Calculated properties

CoW3(PO4)6 (R3, no. 146) by r2SCAN+U → sizes of spin moments (with spin-orbit coupling, Co) 2.65 μB, net spin moment (with spin-orbit coupling) 1.15 μB per formula unit
BiSc2IrO8 (Cmmm, no. 65) by r2SCAN → sizes of spin moments (with spin-orbit coupling, Ir) 0.74 μB
K2TlCuCl5 (P4/mmm, no. 123) by r2SCAN+rVV10 → sizes of spin moments (with spin-orbit coupling, Cu) 0.30 μB, net spin moment (with spin-orbit coupling) 0.53 μB per formula unit
Ba5ZnI4 (I4/m, no. 87) by r2SCAN+rVV10 → sizes of spin moments (with spin-orbit coupling, Zn) 0.27 μB
Fr2Fe3F8 (C2/m, no. 12) by r2SCAN+U → sizes of spin moments (with spin-orbit coupling, Fe) 3.47 μB, net spin moment (with spin-orbit coupling) 11.99 μB per formula unit
Rb4La3PaTe8 (R-3m, no. 166) by r2SCAN+rVV10 → sizes of spin moments (with spin-orbit coupling, Pa) 1.35 μB
URuS3 (Pnma, no. 62) by r2SCAN → sizes of spin moments (with spin-orbit coupling, U) 1.78 μB
EuAg2Te2 (P-3m1) by r2SCAN+rVV10 → sizes of spin moments (with spin-orbit coupling, Eu) 6.89 μB, net spin moment (with spin-orbit coupling) 6.98 μB per formula unit
VPt6Au (P4/mmm, no. 123) by r2SCAN → sizes of spin moments (with spin-orbit coupling, V) 1.24 μB
AgCmTe2 (P-42_1m, no. 113) by r2SCAN+rVV10 → sizes of spin moments (with spin-orbit coupling, Cm) 6.63 μB
Co2Ni2Pt5 (C2/m, no. 12) by r2SCAN → sizes of spin moments (with spin-orbit coupling, Co) 2.20 μB, sizes of spin moments (with spin-orbit coupling, Ni) 0.92 μB, sizes of spin moments (with spin-orbit coupling, Pt) 0.38 μB, net spin moment (with spin-orbit coupling) 7.71 μB per formula unit
TiW(PO4)3 (R3c) by r2SCAN+U → sizes of spin moments (with spin-orbit coupling, W) 0.42 μB